Within r2SCAN, an ordered alloy formed by replacing 1 out of every 16 W atoms with V in wolfram (W) (space group No. 229) (W15V cell in Pm-3m, no net charge, uniaxial-stress tension in [100], other stress components zero) is found to have a strain energy (at 1% tensile strain) of 2.2 meV/atom, a strain energy (at 2.5% tensile strain) of 13.3 meV/atom, a strain energy (at 5% tensile strain) of 49.0 meV/atom, a strain energy (at 7.5% tensile strain) of 101.5 meV/atom, a strain energy (at 10% tensile strain) of 166.0 meV/atom and a strain energy (at 12.5% tensile strain) of 236.4 meV/atom.
W solute at the fcc Rh Σ5 (001) twist boundary (substitutional at Rh site, 2.77 solute atoms/nm²) was studied in PBEsol + Landauer transport (remark: the same calculation in r2SCAN missed its lab check on pure metals' clean boundaries; the solute changed the boundary's structure; may not be converged), where its specific resistance added to the clean boundary's equals 0.094 fΩ m², its specific resistance equals 0.515 fΩ m², its mean electron reflection probability equals 54.9 % and its Landauer conductance per area equals 1.066 ×10¹⁵ S/m².
Within HSE06 ΔSCF, a Zr atom (bonded to 7 O at 2.10 to 2.27 Å; 2.8 Å from the defect's centre; 4.1 Å into the orthorhombic Hf0.5Zr0.5O2 from the interface) at interstitial H (charge +1; 3.9 Å into the orthorhombic Hf0.5Zr0.5O2 from the interface) in a stack of orthorhombic Hf0.5Zr0.5O2(100) on amorphous SiO2 (remark: atoms' shifts narrowly missed their lab check; one small model of the interface; the alloy is an ordered stand-in) is found to have a core-level Zr 3d binding-energy shift (relative to the same atom without the defect) of 0.20 eV.
Within r2SCAN, a W substitutional on In next to an Al substitutional on In (W_{In}–Al_{In}) in bixbyite diindium trioxide (space group No. 206) (charge +3, on the In site with 6 O at 2.13 to 2.23 Å, atom: W with 6 O at 1.85 to 2.11 Å, part of the defect) is found to have a Bader charge of W (ground state) of 3.01 e.
Ru(tmm)(CO)3 adsorbed on Ru(10-15) precovered with 8.9 NH per nm² (1.69 nm² cell, tmm: trimethylenemethane) was studied in RPBE//rev-vdW-DF2 (remark: the same calculation in rev-vdW-DF2 missed its lab check on clean surfaces), where its adsorption energy (negative if bound) equals 1.32 eV.
HBr on clean tetragonal SrTiO3(001) with an outermost TiO2 layer (coverage 0.83 per nm², reacted: split into Br (on Ti) and H (on O), 1 Br-H bond opened) was studied in ωB97M-V//r²SCAN+rVV10 (remark: not checked against measurements; the real surface's reconstruction is left out; other products may be lower), where its reactive adsorption energy from the gas (negative if exothermic) equals -2.00 eV.
Within r²SCAN+rVV10, the ligand transfer F* + AlCl2(CH3) → Cl* + AlFCl(CH3), which hands Cl to a top Mg atom (originally bonded to 5 F) on MgF2(110) (1.58 nm² cell) (remark: not checked against measurements) is found to have an adsorption energy before reaction (negative if bound) of -2.34 eV.
Within transition-state theory on HSE06-D3(BJ)//r²SCAN+rVV10 with a CCSD(T) cluster correction, the reaction O-SiH(NMe2)2* + NH3 → O-Si(NH2)(NMe2)2* + H2 (co-reactant's ligand exchange; following O-H* + SiH(NMe2)3 → O-SiH(NMe2)2* + HNMe2; the grafted Si is bonded to one O of the surface) on α-cristobalite SiO2(101) with 4.9 single silanols per nm² (1.63 nm² cell) (remark: r2SCAN+rVV10 missed its lab check on barriers; a higher saddle may lie on the way) is found to have a log10 of the rate of crossing the barrier in s⁻¹ (from the gas at 1 Torr, per free site, 100 °C) of -15.4, a log10 of the rate of crossing the barrier in s⁻¹ (from the gas at 1 Torr, per free site, 200 °C) of -11.9, a log10 of the rate of crossing the barrier in s⁻¹ (from the gas at 1 Torr, per free site, 300 °C) of -9.6, a log10 of the rate of crossing the barrier in s⁻¹ (from the gas at 1 Torr, per free site, 400 °C) of -7.9, a log10 of the rate constant of crossing the barrier in s⁻¹ (from the adsorbed state, 100 °C) of -13.3 and a log10 of the rate constant of crossing the barrier in s⁻¹ (from the adsorbed state, 200 °C) of -8.1.
Within r2SCAN, the O atom (of those within 4 Å) whose 1s level changes most at an O vacancy (charge 0) in amorphous In-Ga-Zn-O (In:Ga:Zn = 10:1:1) (remark: such values missed their lab check; a learned potential made the glass; some sites may ionize in a larger cell; some sites aren't minima in HSE06; some sites include a lasting rearrangement of the glass) is found to have a size of the quadrupole coupling C_Q of ¹⁷O (mean over the 8 sites where it's bonded to 4 In) of 2.43 MHz.
An O atom (bonded to 3 In and 1 Zn; 3.91 Å from the defect) at an O vacancy holding one H (charge -1; as H on metal; the missing O was bonded to 2 In and 2 Zn; nearest metals Zn at 1.7 Å, In at 1.9 Å, Zn at 2.2 Å, In at 2.4 Å and Zn at 3.3 Å) in amorphous In-Ga-Zn-O (In:Ga:Zn = 3:1:1) was studied in LAK on r²SCAN geometries (remark: such values missed their lab check; a learned potential made the glass; it may ionize in a larger cell; metals trap two of the electrons, and in HSE06 such forms are almost never as stable as charge +1), where its quadrupole coupling C_Q of ¹⁷O equals -0.75 MHz.
The ligand transfer F* + Sn(acac)2 → acac* + SnF(acac), which hands acac to the added Zr atom (originally bonded to 6 F) on β-ZrF4(100) with one added ZrF4 unit (1.54 nm² cell) was studied in rev-vdW-DF2//r²SCAN+rVV10 (remark: not checked against measurements; the product has a lower form), where its reaction energy (from the separated reactants to the separated products) equals -0.15 eV.
A Ga atom (bonded to 5 O; 3.27 Å from the defect) at interstitial H (charge -1; as H on metal; nearest metals Ga at 1.5 Å, Ga at 2.4 Å, Ga at 3.1 Å, Ga at 3.2 Å and Ga at 3.3 Å) in amorphous Ga2O3 (a-Ga2O3) was studied in LAK on r²SCAN geometries (remark: such values missed their lab check; a learned potential made the glass; usually not the lowest form at this charge), where its quadrupole coupling C_Q of ⁷¹Ga equals 7.6 MHz.
Within DD-PBE0 on HSE06 geometries, a F substitutional on C next to a B substitutional on Si (F_{C}–B_{Si}) in 4H-carborundum (space group No. 186) (4H polytype, charge +1, spin 1/2, on the hexagonal site of Si and the quasi-cubic site of C, about C1 symmetry, nucleus: Si with 4 C at 1.89 to 1.92 Å, 3.11 Å from the atom with the most spin) (remark: this charge is never the stable one; the isotropic part lacks core polarization) is found to have an isotropic ²⁹Si hyperfine coupling a of -106 MHz and an axial ²⁹Si hyperfine coupling b (A∥ = a + 2b) of -0.92 MHz.
Within HSE06, a Si substitutional on Al next to a Be substitutional on Al (Si_{Al}–Be_{Al}) in 2H-aluminium nitride (charge +1, spin 1/2, about Cs symmetry, nucleus: Si with 4 N at 1.77 to 1.78 Å, part of the defect, 4.97 Å from the atom with the most spin) is found to have a net spin on the atom (in its Voronoi cell) of 0.001 electrons and a net p spin on the atom (in its PAW sphere) of 0.001 electrons.
a single Co adatom on Al(111) with In in a quarter of its top layer was studied in transition-state theory on RPBE with r²SCAN+rVV10's prefactor (remark: not checked against measurements; the adatom is metastable, as it's lower once it enters or rearranges the surface; functionals disagree on its spin; the added element's arrangement is assumed; the prefactor is assumed, and may be tenfold off), where its rate per path of exchange with a surface atom (25 °C) equals 7100 s⁻¹, its rate per path of exchange with a surface atom (100 °C) equals 400000 s⁻¹, its rate per path of exchange with a surface atom (250 °C) equals 3.9e+07 s⁻¹ and its rate per path of exchange with a surface atom (400 °C) equals 5e+08 s⁻¹.
A Mn interstitial next to Ga on a lattice site (Mn_{i}–Ga_{Si}) in diamond cubic elemental silicon (space group No. 227) (charge +1, spin 5/2, about C3v symmetry, nucleus: Si with 4 Si at 2.36 to 2.42 Å and 1 Mn at 2.82 Å, 2.82 Å from the atom with the most spin, mean of 3 alike) was studied in HSE06 (remark: the isotropic part lacks core polarization), where its principal ²⁹Si hyperfine value (smallest in size) equals -3.28 MHz, its principal ²⁹Si hyperfine value (middle in size) equals -4.16 MHz and its principal ²⁹Si hyperfine value (largest in size) equals -6.16 MHz.
Within HSE06, a substitutional P at a Si dangling-bond site with two C and one N back bonds near the nitrided SiO2/4H-SiC(11-20) interface (depth 0.7 Å in 4H-SiC, interface 2) (remark: one site in one model) is found to have a net spin moment (charge state +1) of 1 μB, a length of the P atom's shortest bond, to N (charge state +1) of 1.684 Å, an intrinsic atomic orbital (IAO) charge of the P atom (charge state +1) of 1.10 e and a largest Hirshfeld spin of one atom, on P (charge state +1) of 0.52 μB.
Within r²SCAN on HSE06 geometries, a Ti substitutional on Hf next to an Al substitutional on Zr (Ti_{Hf}–Al_{Zr}) in hafnium zirconate (HfZrO4) (space group No. 7) (polar orthorhombic phase, Hf and Zr in alternate (001) planes, charge 0, spin 1/2, about C1 symmetry, nucleus: O with 1 Al at 1.97 Å, 1 Hf at 2.31 Å and 1 Zr at 2.46 Å, with the most spin) (remark: a lower, rearranged state exists; in a test radical the isotropic part was over 25% off the all-electron value) is found to have an isotropic ¹⁷O hyperfine coupling a of -96.6 MHz and an axial ¹⁷O hyperfine coupling b (A∥ = a + 2b) of -116 MHz.
Within HISS, a •As≡Ga3 dangling bond with an added Cl, near the interface of HfO2 on GaAs(110) (1.1 Å into the GaAs from interface 2, lower (110) face of GaAs against HfO2) (remark: one site in one model; a lower structure may be missing; the passivant doesn't stay bonded at the defect; the defect moves or rebonds away from this site; its depth differs with its charge; the same calculation in HSE06 missed its lab check) is found to have a transition level above valence band of GaAs (-1/-2) of 0.67 eV.
Na on Mg's site next to Na on Mg's site in MgO (space group Fm-3m) (charge -1, spin 1/2, about C2v symmetry, nucleus: Mg with 6 O at 2.07 to 2.19 Å, 4.49 Å from the atom with the most spin, mean of 2 alike) was studied in PBEsol on HSE06 geometries (remark: HSE06, which gave the structure, may spread the hole too far; the isotropic part lacks core polarization), where its isotropic ²⁵Mg hyperfine coupling a equals 0.72 MHz and its axial ²⁵Mg hyperfine coupling b (A∥ = a + 2b) equals -0.16 MHz.
Within r2SCAN, Ge-substituted InSb (F-43m, 3.12% Ge occupancy on the In site, 4.5×10²⁰ cm⁻³) (neutral dopant repeated periodically, cell clamped at the dopant-free r2SCAN+rVV10 lattice, SO coupling ignored) (remark: the same calculation in HSE06 missed its lab check; the sampled k-points may miss some valleys) is found to have a rise of the absorption edge (undoped host with as many electrons in jellium) of 1.010 eV, an optical effective mass (undoped host with as many electrons in jellium) of 0.180 m_e and a unscreened plasma energy (undoped host with as many electrons in jellium) of 1.86 eV.
Within TASK, oxygen on the nitrogen site near the Al2O3/GaN(0001) interface (d = 0.9 Å into GaN, interface 1: Ga-polar GaN(0001)/Al2O3) (remark: one site in one model; the same calculation in HSE06 missed its lab check) is found to have a transition level above valence band of GaN (+1/-1) of 2.92 eV.
Within RPBE//rev-vdW-DF2, the dissociation of adsorbed BH3 to adsorbed BH2 and H on Ir(111) with 3.1 preadsorbed acetylacetonate ligands per nm² (1.61 nm² cell, acac: acetylacetonate) (remark: the layer has a lower arrangement that the search missed; the search may have missed a lower arrangement of the layer; no saddle was found on the path; the clean surface's cell may differ in width; the clean surface's value is doubtful; further bonds break past the saddle; the top lies below the separated reactants or products) is found to have an energy of the proposed path's top less that on the clean surface, both relative to the gas of 0.55 eV.
An O atom (bonded to 2 In and 2 Zn; 3.51 Å from the defect) at an O vacancy (charge 0; the missing O was bonded to 1 In, 1 Ga and 1 Zn; nearest metals Zn at 1.5 Å, In at 1.6 Å, Ga at 2.6 Å, Ga at 3.3 Å and In at 3.7 Å) in a-InGaZnO4 (cooling rate 3 K/ps) was studied in r2SCAN (remark: not checked against measurements; a learned potential made the glass; with the core hole its sign may differ), where its initial-state O 1s binding-energy shift (relative to its element's mean in the defect-free film) equals 0.08 eV and its initial-state O 1s binding-energy shift (relative to the same atom without the defect) equals -0.19 eV.